Computed values

DFT (PBE) gives the (11-20) surface of Al2PAs (P3m1) (9.9 Å film) a surface energy per unit area of 0.70 J/m².
PW91 gives the (010) surface of orthorhombic ordered Zr0.5Ti0.5Si (Pmn2_1, No. 31) (6.8 Å film) (remark: doubtful: it includes the strain energy of another functional's geometry) a surface energy per unit area of 2.34 J/m².
PBEsol+U predicts that the (100) surface of HfTiO4 (I-4m2) (3.9 Å film) has a surface energy per unit area of 0.87 J/m².
DFT (PBE) predicts that the (110) surface of B2 TiZn (8.8 Å film) has a surface energy per unit area of 1.82 J/m².